amorphous In-Ga oxide (In:Ga = 1:2), O atom (bonded to 2 In and 1 Ga; 3.61 Å from the defect) at an O vacancy holding one H (charge -1; as H on metal; the missing O was bonded to 4 In; nearest metals In at 2.0 Å, In at 2.1 Å, In at 2.2 Å, In at 2.8 Å and Ga at 3.3 Å) by LAK on r²SCAN geometries (remark: such values missed their lab check; a learned potential made the glass; metals trap two of the electrons, and in HSE06 such forms are almost never as stable as charge +1) → oxygen-17 quadrupolar coupling C_Q 5.43 MHz
HfZrO₄ (hafnium zirconate) in Pc, #7, Cu_{Hf}, M_tot = 3 μ_B at q = +2, M_tot = 4 μ_B at q = +1, metastable state at q = +1 by HSE06 (remark: the same atoms are lower as another defect; one charge is never the lowest (negative U); such values missed their lab check) → spectral width of the emission at T = 0 K (e⁻ capture, initial q = +2) 0.53 eV
interstitial O₂ in low-density a-InGaZnO₄ (5.24 g/cm³), charge -2, as a peroxide ion, with O bonded to Ga at 1.93 Å, Zn at 2.06 Å, and O bonded to Zn at 2.07 Å, Zn at 2.09 Å by r2SCAN (remark: a learned potential made the glass) → r(O–O) 1.501 angstrom, highest harmonic wavenumber of the defect with the host atoms frozen 834 cm⁻¹, Bader charge averaged over those O atoms -0.70 e
SiMe3(NEt2) adsorbed on amorphous Si3N4 with 4.3 NH2 and 4.3 NH per nm², adsorbed without dissociation, 0.86/nm² by ωB97M-V//r²SCAN+rVV10 (remark: not checked against measurements; one small patch, and a learned potential made the glass; the surface is metastable, as it has a lower form) → adsorption energy, negative when adsorption is favourable -0.92 eV
amorphous oxide of In and Ga in the atomic ratio 3:1, O atom (neighbours Ga at 1.84 Å (which has 3 O), In at 2.21 Å (5 O), In at 2.32 Å (6 O), In at 2.37 Å (5 O); 2.76 Å from the defect) at an O vacancy (charge +1; the missing O was bonded to 3 In and 1 Ga; nearest metals Ga at 1.8 Å, In at 2.3 Å, In at 2.4 Å, In at 3.2 Å and In at 3.7 Å) by LAK on r²SCAN geometries (remark: a learned potential made the glass; it may ionize in a larger cell; this form is never the stable one in HSE06) → atomic s spin population ρs in the PAW sphere 0.006 electrons, spin-up minus spin-down p occupancy of the atom's PAW sphere 0.047 electrons
gas-phase dissociative electron attachment e⁻ + MeNHNH2 → CH3NHNH⁻ + H, parent molecule: methylhydrazine by r²SCAN-D4//ωB97X-D3(BJ) (remark: not checked against measurements) → 0 K thermochemical limit for the reaction 3.46 eV
clean Cu(111), F atom (bonded to 3 Cu of the surface) of reacted FNO (split into F (on Cu) and NO (on Cu)), adsorbed at a surface density of 1.14 × 10¹⁴ per cm² by r²SCAN ΔSCF on r²SCAN+rVV10 geometries (remark: not checked against measurements; other products may be lower) → F 1s binding energy shift relative to F bonded to N in gas-phase FNO (work function of the adsorbate-free surface added) -3.90 eV, initial-state component of the F 1s binding energy shift with respect to F bound to N in gaseous FNO, vacuum-referenced by adding the adsorbate-free surface's work function -0.68 eV, F 1s core-level shift minus its initial-state part, both relative to F bonded to N in gas-phase FNO and with the adsorbate-free surface work function added -3.22 eV
Σ13 (320)[001] symmetric tilt grain boundary in rutile TiO2 by PBEsol (remark: not checked against measurements; may depend on the cell's size) → W_sep (work of separation) 0.47 J/m²